Computed values

r2SCAN run on TiPtSiGe (Pmn2₁, #31), +3% [100] uniaxial strain, lateral dimensions fixed (remark: doubtful: the average over energy may be far from the value at the Fermi level itself, and can even change the other way) finished: density of states within about 0.2 eV of the Fermi level = 0.359 states/eV per atom
r2SCAN run on alpha-titanium, at 8 gigapascals finished: density of states within about 0.2 eV of the Fermi level = 0.846 states/eV per atom, mean Fermi velocity = 3.311 10⁵ m/s
PBEsol run on VH2 (Fm-3m), on the lattice of TiH2 finished: density of states within about 0.2 eV of the Fermi level = 0.568 states/eV per atom, mean Fermi velocity = 2.986 10⁵ m/s, largest spin moment on one atom = 0.000 μB
PBEsol run on niobium zirconium nitride (NbZr₂N₃) (P-3m1, #164), constrained to the HfZr₂N₃ lattice finished: density of states within about 0.2 eV of the Fermi level = 0.388 states/eV per atom, Drude plasma energy (mean over directions) = 7.838 eV, Drude plasma energy (in the basal plane) = 7.989 eV, Drude plasma energy (along c) = 7.526 eV, resistivity times mean free path, ρλ (mean over directions) = 7.209 10⁻¹⁶ Ω m², resistivity times mean free path, ρλ (in the basal plane) = 6.785 10⁻¹⁶ Ω m²
PBE run on HgCdSeTe (R3m) finished: density of states within about 0.2 eV of the Fermi level = 0.528 states/eV per atom, mean Fermi velocity = 4.792 10⁵ m/s
PBEsol run on GeBiAsTe₄ (I-4m2, #119) (remark: doubtful) finished: density of states within about 0.2 eV of the Fermi level = 0.321 states/eV per atom
PBE run on FeNi₅ intermetallic (P-3m1, #164), at 8 gigapascals finished: density of states within about 0.2 eV of the Fermi level = 1.335 states/eV per atom, spin polarisation near the Fermi level = -72.74 %, largest spin moment on one atom = 2.482 μB
PBEsol run on W₂Mo intermetallic (Fmmm, #69), +3% [100] uniaxial strain, lateral dimensions fixed finished: density of states within about 0.2 eV of the Fermi level = 0.540 states/eV per atom